compound, space group, functional, lowest optical phonon at the zone centre (negative if imaginary) [cm⁻¹]
Pd3Ge, "Pm-3m, #221", PBEsol, 76.36